hexagonal titanium monoxide [P-6m2, No. 187] / revTPSS / average DOS within approximately ±0.2 eV of the Fermi level 0.033 states/eV per atom
trigonal TiTa3C2P2 [P3m1, No. 156], on the lattice of TiV3C2P2 / HSE06 / average DOS within approximately ±0.2 eV of the Fermi level 0.193 states/eV per atom